First-principles data

Experimentally, LaF3 (P-3c1) has a band gap of 10.0 eV (approximate). AM05 gives LaF3 (space group P63/mmc) a calculated Eg of 6.01 eV.
r2SCAN predicts that monoclinic RuP (ruthenium monophosphide) (space group C2/m, monoclinic) has a bulk elastic modulus of 218 GPa.